* CoCrB₂O₆ (C2/c): r2SCAN+U V/N 8 Å³/atom
* BaHgGeTe4 (Ama2), temperature: 300: r2SCAN κL,c(300 K) from DFT (r2SCAN) + phonon BTE 0.51 W/m-K
* CaC₆ (P6/mmm): r2SCAN magnetic moment 0.0 μB/atom
* five-layer Aurivillius Sr₂Bi₄Ti₅O₁₈ (Aea2): r2SCAN+rVV10 magnetic moment 0.0 μB/atom
* Nb₃TeIBr₃Cl₃ (P3m1): DD-r2SCANH with spin-orbit coupling energy by which the lowest direct gap exceeds the band gap with the DD-r2SCANH functional 0.00 eV
* MgZn7O8 (F-43m): r2SCAN bulk elastic modulus 146 GPa
* HfZr2N4 (Fd-3m): r2SCAN calculated density 7.33 g/cm3, E_hull (compound itself excluded from the hull) 51 meV/atom, cohesive energy per atom 7.05 eV per atom
* Sn₅O₉ (P2/m): HSE06 calculated Eg^dir 1.83 eV
* Sc₄NbN₅ (I4/m): r2SCAN difference in %R between polarizations (λ = 555 nm) 1 points
* Nb₅BeZn₂ (I4/mcm): r2SCAN magnetic moment 0.0 μB/atom
* TiVSi4 (F222): r2SCAN elastic shear modulus 135 GPa, Young's modulus E 318 GPa
* SrB6O4N4 (C2/c), temperature: 300: r2SCAN κL,c(300 K) from DFT (r2SCAN) + phonon BTE 2.61 W/m-K